DFT results

| Compound | Space group | System | Method | Remark | Result |
|---|---|---|---|---|---|
| trigonal ordered Sn0.5Ge0.5 | P-3m1, No. 164 | P = 2 GPa | WC | - | volume 28 Å³/atom |
| tetragonal S2 Sc1 Y1 | P4/mmm, No. 123 | - | DFT-PBEsol | - | bulk modulus 105 GPa |
| MgZn2S2Se | I-4m2 | +0.75% shear strain between [110] and [001] | DFT-r2SCAN | - | mean distance to the nearest neighbour 2.386 Å; shortest distance from Zn to its first shell of neighbours 2.361 Å; longest distance from Zn to its first shell of neighbours 2.439 Å |
| Ti3Te2 | I4/mmm | on the lattice of Hf3Te2 | rVV10 | - | density of states within about 0.2 eV of the Fermi level 1.118 states/eV per atom |
| Ga7NP6 | I-4m2 | - | GFN1-xTB (tight binding) | without LO-TO splitting | top optical phonon 381 cm-1 |
| triclinic Au2 H1 P1 S4 | P1, No. 1 | - | sX-LDA | - | computed band gap 2.5 eV |
| triclinic Cl4 I2 In1 Na3 | P-1, No. 2 | +3% biaxial (001) strain at constant perpendicular cell length | PET-OMAD-S+D3(BJ) (machine-learned potential) | - | lowest optical phonon at the zone centre (negative if imaginary) 29.93 cm⁻¹ |
| rhombohedral Ca2 Pt1 Se1 | R-3m, No. 166 | using the Ba2PtSe cell parameters | DFT-r2SCAN | - | mean distance to the nearest neighbour 3.259 Å; mean distance from the Ca site to its 6 nearest neighbours 3.262 Å |
| tetragonal Mo1 Ru1 Ta1 V1 | P4mm, No. 99 | (100) plane strained biaxially by +1.5% | r²SCAN+SOC | - | density of states within about 0.2 eV of the Fermi level 0.398 states/eV per atom; mean Fermi velocity 3.706 10⁵ m/s; energy relative to the unstrained cell 10.63 meV/atom; mean in-plane stress, positive in tension 7.301 GPa |
| trigonal Ge2 Pt3 | P-3m1, No. 164 | using the Rh3Ge2 cell parameters | DFT-PBEsol | - | mean distance to the nearest neighbour 2.455 Å; mean distance from the Pt site to its first shell of neighbours 2.729 Å |
| cubic Al2 Cu1 Pd1 | Fm-3m, No. 225 | - | RPA@r²SCAN | - | energy of formation -0.6 eV/atom |
| rhombohedral Ag1 P1 Sr2 | R-3m, No. 166 | - | DFT-r2SCAN | - | energy of formation -0.8 eV/atom |